Crystal; Symmetry; Functional; Remark; Onset of direct absorption at 1 per μm [eV]; Calculated onset above band gap [eV]; Onset of direct absorption at 10 per μm [eV]; Direct absorption at 589 nm [per μm]; Efficiency of an ideal solar cell 0.5 μm thick by direct absorption [%]
Na3Ag3CdBr8 (sodium silver cadmium bromide); No. 166; r2SCAN+rVV10 shifted to the HSE06 gap; -; 4.52; 0.94; 5.27; 0.00; 0.1
KCuMgSe2 (potassium copper magnesium selenide); No. 13; r2SCAN+rVV10 shifted to the HSE06 gap; -; 3.45; 0.23; 4.14; 0.00; 1.5
Li2MgN2H2; No. 60; r2SCAN shifted to the HSE06 gap; -; 3.82; 0.04; 4.81; 0.00; 0.2
ScPuO3 (scandium plutonium oxide); No. 62; r2SCAN shifted to the HSE06 gap; -; 3.13; 0.16; 3.45; 0.00; 3.3
RbAlMo2O8 (rubidium aluminum molybdenum oxide); No. 164; r2SCAN shifted to the HSE06 gap; -; 5.56; 0.13; 5.69; 0.00; 0.0
Rb5Cl2F3; No. 12; r2SCAN+rVV10 shifted to the HSE06 gap; -; 6.68; 0.11; 7.65; 0.00; 0.0
Na4PrEr3S8; R-3m; r2SCAN shifted to the HSE06 gap; 4f levels left out; 3.81; 0.65; 3.98; 0.00; 0.9
Tl3CaCd2F9 (thallium calcium cadmium fluoride); No. 164; r2SCAN shifted to the HSE06 gap; -; 5.50; 0.04; 5.63; 0.00; 0.0
Fr3Ca2I2Cl5; No. 139; r2SCAN+rVV10 shifted to the HSE06 gap; -; 5.36; 0.06; 5.93; 0.00; 0.0
Al2O3 (aluminum oxide); No. 14; r2SCAN shifted to the HSE06 gap; -; 6.57; 0.19; 7.59; 0.00; 0.0
CaLaAlO4 (calcium lanthanum aluminum oxide); No. 107; r2SCAN shifted to the HSE06 gap; -; 5.41; 0.93; 6.42; 0.00; 0.0
KMgPO4·H2O; Pmn21; r2SCAN shifted to the HSE06 gap; -; 7.99; 1.03; 8.60; 0.00; 0.0
C16H15FN2Pd; No. 15; r2SCAN+rVV10 shifted to the HSE06 gap; -; 3.94; 0.13; 4.69; 0.00; 0.1
CuTiTeO6; No. 15; r2SCAN shifted to the HSE06 gap; -; 3.65; 0.18; 3.77; 0.00; 0.7
LuYO3 (lutetium yttrium oxide); No. 5; r2SCAN shifted to the HSE06 gap; -; 5.62; 0.05; 6.53; 0.00; 0.0
MgMnF4; Cm; r2SCAN+U shifted to the HSE06 gap; -; 7.16; 1.31; 7.97; 0.00; 0.0
CuC10N2H8I2Cl2; No. 2; r2SCAN+rVV10 shifted to the HSE06 gap; -; 3.08; 0.00; 4.85; 0.00; 1.5
RbNbV2O8 (rubidium niobium vanadium oxide); No. 62; r2SCAN shifted to the HSE06 gap; -; 4.14; 0.14; 4.24; 0.00; 0.0
Rb3ErY2Se6 (rubidium erbium yttrium selenide); No. 12; r2SCAN+rVV10 shifted to the HSE06 gap; 4f levels left out; 3.58; 0.82; 3.65; 0.00; 0.7
HAsTeO5; P21/c; r2SCAN+rVV10 shifted to the HSE06 gap; -; 4.96; 0.33; 5.23; 0.00; 0.0
Rb2ZrCl8 (rubidium zirconium chloride); No. 12; r2SCAN+rVV10 shifted to the HSE06 gap; -; 4.35; 0.19; 4.51; 0.00; 0.0
Na4ZnO3 (sodium zinc oxide); No. 9; r2SCAN shifted to the HSE06 gap; -; 2.82; 0.03; 3.80; 0.00; 6.7
Rb2NaZn2H5C4O14; No. 14; r2SCAN+rVV10 shifted to the HSE06 gap; -; 7.22; 0.89; 7.99; 0.00; 0.0
C8H13NO3S; No. 4; r2SCAN+rVV10 shifted to the HSE06 gap; -; 5.27; 0.05; 5.65; 0.00; 0.0
CsCaI2Br; No. 123; r2SCAN+rVV10 shifted to the HSE06 gap; -; 5.24; 0.33; 5.61; 0.00; 0.0
NaBaCeCl6; P-31c; r2SCAN+U shifted to the HSE06 gap; -; 6.30; 1.46; 7.90; 0.00; 0.0
Cs5SbS4Br2; No. 38; r2SCAN+rVV10 shifted to the HSE06 gap; -; 3.71; 0.13; 4.14; 0.00; 0.6
SnF3 (tin fluoride); No. 132; r2SCAN shifted to the HSE06 gap; -; 4.74; 0.60; 4.82; 0.00; 0.0
C10H15NO; No. 4; r2SCAN+rVV10 shifted to the HSE06 gap; -; 6.03; 0.19; 6.25; 0.00; 0.0
AcO(OH); P21; r2SCAN shifted to the HSE06 gap; -; 5.33; 0.33; 6.46; 0.00; 0.0
C20H30N2O6P2; No. 2; r2SCAN+rVV10 shifted to the HSE06 gap; -; 4.49; 0.08; 4.54; 0.00; 0.0
C34H22N6O14Zn4; P-1; r2SCAN+rVV10 shifted to the HSE06 gap; -; 4.34; 0.17; 4.76; 0.00; 0.0